rhombohedral AgCo (space group No. 166)
functional: PBEsol
directionally averaged resistivity–mean free path product: 6.842 10⁻¹⁶ Ω m²
(ρλ)_ab: 6.231 10⁻¹⁶ Ω m²
ρ$_{0}$ × λ (∥ c): 8.513 10⁻¹⁶ Ω m²

orthorhombic ScPb$_{2}$TaO$_{6}$ (space group No. 38), +1% (001) biaxial strain
functional: rev-vdW-DF2
calculated energy band gap: 2.87 eV

monoclinic GeSi$_{3}$ (space group No. 6), -1.5% (001) biaxial strain
functional: Tersoff (force field)
E(ε) − E(0): 6.125 meV/atom
mean in-plane stress (negative in compression): -3.230 GPa

Y3GaN4 (space group P3m1), at 8 GPa
functional: PBE
lattice parameter along the a axis: 3.814 Å
c: 9.724 Å
volumetric mass density: 5.319 g/cm^3
mean nearest-neighbour (NN) spacing: 2.164 Å
d$_{min}$(Ga–first shell): 2.011 Å
longest Ga bond length in the first coordination shell: 2.011 Å